Computed values

crystal; space group; theory; density [g/cm³]; states at Fermi level [per eV per atom]
trigonal Al2GaPd2; P-3m1, #164; DFT-PBEsol; 7.06; 0.24